Simulation summary

Compound; Space group; Case; lab value; Method; Remark; Result
15R-ZnS; R3m; -1.5% uniaxial strain along [0001]; unstrained ZnS (phase not stated): hole mass 0.57 m_e (weighted average); DFT (PBEsol); -; "directionally averaged hole effective mass (harmonic mean) 0.399 m_0; energy relative to the unstrained structure 1.830 meV per atom; uniaxial stress (tension positive) -1.860 GPa"
ScNi2; Fd-3m; -; -; hybrid DFT (HSE06); -; min. optical phonon freq. at Γ (imag. as negative) 97.29 cm⁻¹
AgBC4N4; P-43m; pressurized to 3 GPa; -; GLLB-SC; doubtful: the differences between the cells may be largely numerical noise or rounding; average electron effective mass 3.15 m_0
CaPdS2O; Cmcm; -; -; DFT (PBEsol); without LO-TO splitting; top zone-centre optical mode 515 cm⁻¹
Sr2CrTaO6; P4/mbm; FM; -; WC; -; net magnetic moment μ 0.30 μB per atom
CoFeBi2O8; Cmmm; -; -; DFT (r2SCAN); -; "length of lattice vector a 6.513 Å; b lattice parameter 6.532 Å; lattice constant c 6.569 Å; density 7.852 g cm⁻³; nearest-neighbor distance averaged over all atoms 1.928 Å; min. Co–1NN distance 1.871 Å"
PbHfN2O8; P-3; -; -; MACE-MPA-0 (machine-learned potential); -; formation energy -1.10 eV per atom
RbErS2; P63/mmc; -; -; DFT (PBEsol); -; net magnetic moment μ 0.75 μB per atom
Mn3Fe4; I4/mmm; -; -; MACE-MPA-0 (machine-learned potential); -; "GH 78.59 GPa; Hill-averaged Young's modulus 189.7 GPa; elastic constant C11 157.9 GPa; elastic constant C12 81.85 GPa; elastic constant C13 85.62 GPa; elastic constant C33 149.5 GPa"
Mo4Co3Pt3; P3m1; on the lattice of Mo4Co3Ni3; -; DFT (r2SCAN); -; "near-Fermi-level density of states (DOS, window half-width ≈ 0.2 eV) 0.767 states/eV per atom; spin polarisation near the Fermi level -21.66 %; maximum atom-resolved spin moment 1.970 μB"
Fe14CoNi; I4/mmm; -; -; EAM (force field); -; volume per atom 11.7 Å³/atom
TaVGe; P-62m; -; -; PET-OMat-S (machine-learned potential); -; volume per atom 15.4 Å³/atom
CaAgBi; P6_3mc; pressurized to 6 GPa; -; DFT (PBEsol); -; volume per atom 23.3 Å³/atom
SrLu2HfO6; R-3; +2% biaxial strain in the (0001) plane; -; PET-OMat-S (machine-learned potential); -; volume per atom 15.5 Å³/atom
SrMoS4; I41/amd; +4.5% biaxial strain in the (001) plane, other dimensions held; -; DFT (r2SCAN); -; "directionally averaged hole effective mass (harmonic mean) 2.196 m_0; energy relative to the unstrained structure 16.45 meV per atom; mean in-plane stress (negative in compression) 1.793 GPa"
La2SnBr2; P-3m1; -; -; DFT (LDA); doubtful: the gap is so narrow that the bands may be crossed or inverted; computed band gap Eg 0.14 eV
VSn2TaTe7Se; Pm; pressurized to 8 GPa; -; rev-vdW-DF2; -; "reflectance R at λ = 589 nm 52.70 %; n at 589 nm 3.324; extinction coefficient k at 589 nm 3.068; n at 193 nm 1.207; extinction coefficient k at 193 nm 2.268"
YMn3Al9; C2/m; -; -; hybrid DFT (HSE06); doubtful: it includes the strain energy of another functional's geometry; formation energy 0.07 eV per atom
rock salt YN; Fm-3m; shear strain of +3.38% between the [001] and [110] directions; -; SevenNet-l3i5 (machine-learned potential); -; "energy relative to the unstrained structure 5.943 meV per atom; τ_shear 3.785 GPa"
ScPO4; P6_222; -; -; DD-RSH-CAM; -; computed smallest direct gap 9.525 eV
Y2IrZn; P4/mmm; -; -; DFT (PBEsol); -; bulk modulus B0 93 GPa
V4N; Pm-3m; -; -; PBEsol+DMFT; -; "largest persistent d-electron local moment in the paramagnet 0.436 μB; instantaneous d-shell moment (maximum over sites) 2.010 μB; quasiparticle mass enhancement factor m*/mb 1.393"
BeIn5O8; F-43m; -; -; DFT (PBEsol); -; volume per atom 12.7 Å³/atom
C18H12F4; P-1; under uniaxial strain of +2% in the [010] direction; -; rVV10; -; "energy relative to the unstrained structure -0.165 meV per atom; uniaxial stress (tension positive) -0.050 GPa"